DFT results

1. NiPtCuGa (Pmmm): DFT (r2SCAN) phonon energy at which the cumulative resistivity at 77 K reaches 50% of its total 11 meV
2. SrYPt2As2 (P63/mmc): PBEsol+SOC phonon energy at which the cumulative resistivity at 77 K reaches 50% of its total 8.9 meV
3. Nd2Zn17 (R-3m, no. 166): DFT (r2SCAN) phonon energy at which the cumulative resistivity at 77 K reaches 50% of its total 13 meV
4. Pt5SbY (P4/mmm, no. 123): DFT (r2SCAN) phonon energy at which the cumulative resistivity at 77 K reaches 50% of its total 9.4 meV